Zr(cyclo[CCHCHCHCH])(N(CH3)2)3 adsorbed on Al-terminated D023-ZrAl3(110) | rev-vdW-DF2 | shortest bond from adsorbate Zr to surface Al: 2.92 Å | shortest bond from adsorbate Zr to surface Zr: 3.55 Å | shortest bond from adsorbate N to surface Al: 2.02 Å | shortest bond from adsorbate C to surface Al: 2.10 Å | longest Zr-N bond length within the adsorbate: 2.31 Å | longest C-N bond length within the adsorbate: 1.48 Å